According to HSE06, As on Si's site next to a vacancy of Si in 4H-SiC in P63mc (on the hexagonal site of Si and the quasi-cubic site of Si, net spin 3 μB at charge 0 and 2 μB at charge -1, in a metastable form at charge -1) (remark: the same atoms are lower as another defect; the spin is unsure) has a mass-weighted displacement ΔQ between the charge states (0/-1) of 0.81 amu^½ Å and a largest displacement of an atom between the charge states (0/-1) of 0.08 Å.
At the DD-r²SCAN level, a Be dopant on a Zr site in monoclinic zirconia in P2₁/c, No. 14 (total magnetic moment 1 μB for q = -1 and 0 μB for q = -2) (remark: it has rearranged away from the named sites; one charge is never the lowest (negative U)) shows a mass-weighted displacement ΔQ between the charge states (-1/-2) of 2.51 amu^½ Å and a largest displacement of an atom between the charge states (-1/-2) of 0.21 Å.
At the HISS level, Mg on Al's site next to a vacancy of O in α-Al2O3 in R-3c (net spin 1 μB at charge 0 and 0 μB at charge -1) shows a mass-weighted displacement ΔQ between the charge states (0/-1) of 1.78 amu^½ Å and a largest displacement of an atom between the charge states (0/-1) of 0.23 Å.
According to DD-r²SCAN, a complex of a H interstitial defect and a Si vacancy in low quartz (silica) (total magnetization (μB): 1 for q = -2, 0 for q = -3, metastable minimum for q = -3) (remark: one charge is never the lowest (negative U); an unsure charge correction) has a mass-weighted displacement ΔQ between the charge states (-2/-3) of 13.61 amu^½ Å and a largest displacement of an atom between the charge states (-2/-3) of 1.22 Å.
According to r2SCAN, B on Si's site next to C on N's site in β-Si3N4 in P63/m (on the N site with 3 Si neighbours at a mean 1.73 Å, net spin 0 μB at charge 0 and 1 μB at charge -1) has a mass-weighted displacement ΔQ between the charge states (0/-1) of 3.01 amu^½ Å and a largest displacement of an atom between the charge states (0/-1) of 0.50 Å.
According to HISS, a W interstitial defect in baddeleyite-type hafnium oxide (total magnetic moment 0 μB for q = 0 and 1 μB for q = -1) (remark: the spin is unsure) has a mass-weighted displacement ΔQ between the charge states (0/-1) of 5.83 amu^½ Å and a largest displacement of an atom between the charge states (0/-1) of 0.47 Å.
At the DD-r²SCAN level, a complex of an In vacancy and a Sn dopant on an In site in c-indium oxide (at In sites with 6 O neighbors (average 2.18 Å) and 6 O neighbors (average 2.19 Å), spin moment 2 μB in the +2 charge state and 1 μB in the +1 charge state) shows a mass-weighted displacement ΔQ between the charge states (+2/+1) of 2.99 amu^½ Å and a largest displacement of an atom between the charge states (+2/+1) of 0.17 Å.